Computed values

amorphous In-Ga-Zn oxide (In:Ga:Zn = 4:1:1), O atom (bonded to 4 In; to 5 In without the defect; 3.26 Å from the defect) at an O vacancy (charge 0; the missing O was bonded to 3 In and 2 Zn; nearest metals In at 1.5 Å, In at 2.3 Å, In at 2.4 Å, Zn at 2.4 Å and Zn at 2.5 Å); HSE06 on r²SCAN geometries (remark: such values missed their lab check; a learned potential made the glass); C_Q(¹⁷O) -2.52 MHz
a-In–Ga–Zn–O with cation ratio In:Ga:Zn = 1:1:2, O atom (bonded to 2 In and 1 Zn; to 3 In without the defect; 2.96 Å from the defect) at interstitial H (charge -1; as H on metal; nearest metals Zn at 1.6 Å, Ga at 1.8 Å, Zn at 2.9 Å, Ga at 3.0 Å and Ga at 3.3 Å); LAK on r²SCAN geometries (remark: such values missed their lab check; a learned potential made the glass; usually not the lowest form at this charge; includes a lasting rearrangement of the glass); C_Q(¹⁷O) 4.57 MHz
a-InGaZnO4 model prepared by cooling at 3 K/ps, O atom (bonded to 2 Ga and 1 Zn; 3.18 Å from the defect) at an O vacancy with one H 4.4 Å away (charge +1; as H on metal; the missing O was bonded to 2 Ga and 1 Zn; the metals nearest to the vacant site are Ga at 1.8 Å, Ga at 2.0 Å, Zn at 2.7 Å, Zn at 2.9 Å and Zn at 3.2 Å); r2SCAN (remark: such values missed their lab check; a learned potential made the glass); C_Q(¹⁷O) 4.58 MHz; quadrupole asymmetry parameter η 0.60
a-In–Ga–Zn–O with cation ratio In:Ga:Zn = 2:1:3, O atom (neighbours Ga at 1.87 Å (which has 5 O), Zn at 1.95 Å (4 O), In at 2.03 Å (5 O); 2.87 Å from the defect) at interstitial H (charge -1; as H on metal; nearest metals Zn at 1.5 Å, Zn at 1.8 Å, Zn at 1.9 Å, Zn at 2.9 Å and Zn at 3.4 Å); HSE06 on r²SCAN geometries (remark: such values missed their lab check; a learned potential made the glass; usually not the lowest form at this charge; includes a lasting rearrangement of the glass); C_Q(¹⁷O) 4.51 MHz; quadrupole asymmetry parameter η 0.32
a-In–Ga–Zn–O with cation ratio In:Ga:Zn = 3:1:1, O atom (bonded to 4 In; 2.76 Å from the defect) at an O vacancy holding one H (charge -1; as H on metal; the missing O was bonded to 4 In; nearest metals In at 2.1 Å, In at 2.1 Å, In at 2.5 Å, In at 2.6 Å and In at 2.8 Å); r2SCAN (remark: such values missed their lab check; a learned potential made the glass; it may ionize in a larger cell; metals trap two of the electrons, and in HSE06 such forms are almost never as stable as charge +1); C_Q(¹⁷O) -2.82 MHz; quadrupole asymmetry parameter η 0.70
a-In–Ga–Zn–O with cation ratio In:Ga:Zn = 1:3:6, O atom (bonded to 2 Ga and 2 Zn; 3.25 Å from the defect) at an O vacancy (charge +2; the missing O was bonded to 4 Zn; nearest metals Zn at 2.1 Å, Zn at 2.6 Å, Zn at 2.8 Å, Zn at 2.9 Å and Ga at 3.5 Å); LAK on r²SCAN geometries (remark: such values missed their lab check; a learned potential made the glass); C_Q(¹⁷O) 3.11 MHz
In-Ga-O in the amorphous phase (In:Ga at. ratio 3:1), O atom (neighbours Ga at 1.86 Å (which has 4 O), Ga at 1.94 Å (5 O), In at 2.23 Å (3 O); 2.61 Å from the defect) at an O vacancy with one H 2.6 Å away (charge -1; as H on metal; the missing O was bonded to 3 In; the metals nearest to the vacant site are In at 1.6 Å, In at 2.2 Å, In at 2.5 Å, In at 2.8 Å and Ga at 3.0 Å); r2SCAN (remark: such values missed their lab check; a learned potential made the glass; it may ionize in a larger cell; metals trap two of the electrons, and in HSE06 such forms are almost never as stable as charge +1); C_Q(¹⁷O) 4.92 MHz; quadrupole asymmetry parameter η 0.28
Ga-Zn-O in the amorphous phase (Ga:Zn at. ratio 1:5), O atom (bonded to 3 Zn; to 4 Zn without the defect; 3.32 Å from the defect) at interstitial H (charge -1; as H on metal; nearest metals Zn at 1.7 Å, Zn at 1.7 Å, Ga at 2.9 Å, Zn at 3.2 Å and Zn at 3.2 Å); HSE06 on r²SCAN geometries (remark: such values missed their lab check; a learned potential made the glass; usually not the lowest form at this charge); C_Q(¹⁷O) 4.25 MHz
In-Ga-O in the amorphous phase (In:Ga at. ratio 1:2), O atom (bonded to 4 In; 2.41 Å from the defect) at interstitial H (charge -1; as H on metal; nearest metals Ga at 1.8 Å, In at 2.0 Å, In at 2.7 Å, Ga at 3.2 Å and In at 3.4 Å); LAK on r²SCAN geometries (remark: such values missed their lab check; a learned potential made the glass; usually not the lowest form at this charge; the sign means little, as η is near 1); C_Q(¹⁷O) -2.14 MHz
amorphous In-Zn oxide (In:Zn = 2:1), O atom (bonded to 2 In and 1 Zn; 2.39 Å from the defect) at an O vacancy (charge 0; the missing O was bonded to 3 In and 1 Zn; nearest metals Zn at 1.8 Å, In at 1.8 Å, In at 2.5 Å, In at 2.7 Å and Zn at 3.8 Å); LAK on r²SCAN geometries (remark: such values missed their lab check; a learned potential made the glass); C_Q(¹⁷O) 3.92 MHz
amorphous In-Ga oxide (In:Ga = 1:5), O atom (bonded to 1 In and 2 Ga; 3.06 Å from the defect) at interstitial H (charge -1; as H on metal; nearest metals Ga at 1.9 Å, In at 1.9 Å, Ga at 3.0 Å, Ga at 3.2 Å and Ga at 3.5 Å); LAK on r²SCAN geometries (remark: such values missed their lab check; a learned potential made the glass; usually not the lowest form at this charge); C_Q(¹⁷O) 4.47 MHz
amorphous Ga-Zn oxide (Ga:Zn = 5:1), O atom (neighbours Ga at 1.80 Å (which has 4 O), Ga at 1.84 Å (3 O); 3.79 Å from the defect) at an O vacancy holding one H (charge -1; as H on metal; the missing O was bonded to 3 Ga; nearest metals Ga at 1.9 Å, Ga at 2.0 Å, Ga at 2.5 Å, Ga at 2.9 Å and Zn at 3.0 Å); LAK on r²SCAN geometries (remark: such values missed their lab check; a learned potential made the glass; metals trap two of the electrons; includes a lasting rearrangement of the glass); C_Q(¹⁷O) 4.89 MHz; quadrupole asymmetry parameter η 0.86
amorphous In-Zn oxide (In:Zn = 1:1), O atom (neighbours Zn at 1.94 Å (which has 4 O), Zn at 2.02 Å (4 O), In at 2.17 Å (6 O), In at 2.47 Å (4 O); 3.9 Å from the defect) at an O vacancy holding one H (charge -1; as H on metal; the missing O was bonded to 1 In and 2 Zn; nearest metals Zn at 1.7 Å, In at 1.9 Å, Zn at 2.0 Å, Zn at 3.1 Å and Zn at 3.4 Å); LAK on r²SCAN geometries (remark: such values missed their lab check; a learned potential made the glass; it may ionize in a larger cell; metals trap two of the electrons, and in HSE06 such forms are almost never as stable as charge +1); C_Q(¹⁷O) -2.39 MHz; quadrupole asymmetry parameter η 0.65
amorphous Ga2O3, O atom (bonded to 3 Ga; 2.84 Å from the defect) at an O vacancy with one H 2.4 Å away (charge -1; as H on metal; the missing O was bonded to 4 Ga; the metals nearest to the vacant site are Ga at 1.2 Å, Ga at 1.5 Å, Ga at 3.2 Å, Ga at 3.4 Å and Ga at 3.4 Å); LAK on r²SCAN geometries (remark: such values missed their lab check; a learned potential made the glass; metals trap two of the electrons); C_Q(¹⁷O) 5.42 MHz
a-In–Ga–Zn–O with cation ratio In:Ga:Zn = 1:2:1, O atom (bonded to 2 Ga and 1 Zn at 1.84 to 1.93 Å), defect-free, quenched sample 5; HSE06 on r²SCAN geometries (remark: such values missed their lab check; a learned potential made the glass); C_Q(¹⁷O) 6.35 MHz
a-In–Ga–Zn–O with cation ratio In:Ga:Zn = 1:4:1, O atom (bonded to 1 In, 1 Ga and 2 Zn; 3.60 Å from the defect) at an O vacancy with one H 3.1 Å away (charge -1; as H on metal; the missing O was bonded to 3 Ga; the metals nearest to the vacant site are Ga at 1.6 Å, Ga at 2.3 Å, Ga at 2.6 Å, Ga at 3.0 Å and Zn at 3.2 Å); HSE06 on r²SCAN geometries (remark: such values missed their lab check; a learned potential made the glass; it may ionize in a larger cell; metals trap two of the electrons, and in HSE06 such forms are almost never as stable as charge +1; includes a lasting rearrangement of the glass); C_Q(¹⁷O) 2.65 MHz
In-Ga-O in the amorphous phase (In:Ga at. ratio 2:1), O atom (bonded to 2 In and 1 Ga; 3.53 Å from the defect) at an O vacancy holding two H (charge +2; as one H on metal and a hydroxyl; the missing O was bonded to 1 In and 2 Ga; nearest metals Ga at 1.8 Å, Ga at 2.0 Å, In at 2.6 Å, In at 3.3 Å and In at 3.3 Å); r2SCAN (remark: such values missed their lab check; a learned potential made the glass; includes a lasting rearrangement of the glass); C_Q(¹⁷O) 2.92 MHz; quadrupole asymmetry parameter η 0.79
amorphous In-Ga-Zn oxide (In:Ga:Zn = 1:3:2), O atom (bonded to 1 In, 1 Ga and 1 Zn; 3.72 Å from the defect) at interstitial H (charge -1; as H on metal; nearest metals Ga at 1.8 Å, In at 2.1 Å, Ga at 2.5 Å, Zn at 2.6 Å and Ga at 2.6 Å); r2SCAN (remark: such values missed their lab check; a learned potential made the glass; usually not the lowest form at this charge); C_Q(¹⁷O) 4.02 MHz; quadrupole asymmetry parameter η 0.74
a-In–Ga–Zn–O with cation ratio In:Ga:Zn = 2:3:1, O atom (bonded to 2 In and 1 Ga; 2.56 Å from the defect) at an O vacancy with one H 4.2 Å away (charge -1; as H on metal; the missing O was bonded to 2 In and 2 Ga; the metals nearest to the vacant site are In at 1.6 Å, Zn at 1.8 Å, Ga at 1.9 Å, Ga at 3.1 Å and Ga at 3.6 Å); HSE06 on r²SCAN geometries (remark: such values missed their lab check; a learned potential made the glass; it may ionize in a larger cell; metals trap two of the electrons, and in HSE06 such forms are almost never as stable as charge +1); C_Q(¹⁷O) 5.22 MHz
Ga-Zn-O in the amorphous phase (Ga:Zn at. ratio 1:2), O atom (bonded to 3 Ga; 2.88 Å from the defect) at an O vacancy (charge 0; the missing O was bonded to 1 Ga and 3 Zn; nearest metals Ga at 1.4 Å, Zn at 2.0 Å, Zn at 2.4 Å, Zn at 2.5 Å and Ga at 3.4 Å); LAK on r²SCAN geometries (remark: such values missed their lab check; a learned potential made the glass; includes a lasting rearrangement of the glass); C_Q(¹⁷O) 4.98 MHz
a-In–Ga–Zn–O with cation ratio In:Ga:Zn = 5:1:6, O atom (bonded to 4 In; to 3 In without the defect; 3.47 Å from the defect) at an O vacancy with one H 3.7 Å away (charge -1; as H on metal; the missing O was bonded to 2 In and 2 Zn; the metals nearest to the vacant site are Zn at 1.8 Å, In at 2.0 Å, Zn at 2.3 Å, In at 2.7 Å and In at 3.4 Å); LAK on r²SCAN geometries (remark: such values missed their lab check; a learned potential made the glass; it may ionize in a larger cell; metals trap two of the electrons, and in HSE06 such forms are almost never as stable as charge +1); C_Q(¹⁷O) 2.58 MHz
a-In–Ga–Zn–O with cation ratio In:Ga:Zn = 3:2:1, O atom (bonded to 3 In; 3.19 Å from the defect) at interstitial H (charge -1; as a hydroxyl; nearest metals Ga at 2.4 Å, In at 2.8 Å, Zn at 2.9 Å, Zn at 3.0 Å and Ga at 3.6 Å); LAK on r²SCAN geometries (remark: such values missed their lab check; a learned potential made the glass; it may ionize in a larger cell; metals trap two of the electrons, and in HSE06 such forms are almost never as stable as charge +1; includes a lasting rearrangement of the glass); C_Q(¹⁷O) 4.92 MHz
amorphous In-Zn oxide (In:Zn = 1:5), O atom (bonded to 1 In and 3 Zn; 2.65 Å from the defect) at an O vacancy holding one H (charge -1; as H on metal; the missing O was bonded to 1 In and 3 Zn; nearest metals Zn at 1.6 Å, Zn at 1.9 Å, In at 2.1 Å, Zn at 2.5 Å and Zn at 3.1 Å); r2SCAN (remark: such values missed their lab check; a learned potential made the glass; it may ionize in a larger cell; metals trap two of the electrons, and in HSE06 such forms are almost never as stable as charge +1); C_Q(¹⁷O) -2.73 MHz; quadrupole asymmetry parameter η 0.39
amorphous In-Ga-Zn oxide (In:Ga:Zn = 2:1:1), O atom (bonded to 2 In and 2 Ga; 3.64 Å from the defect) at an O vacancy holding one H (charge -1; as H on metal; the missing O was bonded to 2 In and 1 Ga; nearest metals In at 2.0 Å, In at 2.1 Å, Ga at 2.1 Å, Zn at 2.7 Å and Zn at 3.2 Å); r2SCAN (remark: such values missed their lab check; a learned potential made the glass; it may ionize in a larger cell; metals trap two of the electrons, and in HSE06 such forms are almost never as stable as charge +1); C_Q(¹⁷O) -2.80 MHz; quadrupole asymmetry parameter η 0.75